Simulation summary

r2SCAN+rVV10 predicts that NaTlSe (space group Pnma, orthorhombic) has a Se-site Vzz of -9.70 ×10²¹ V/m² and a quadrupole asymmetry parameter for selenium of 0.86.